orthorhombic Zn2Hg2CdS5 in #44 | mBJ | electron effective mass: 0.23 m₀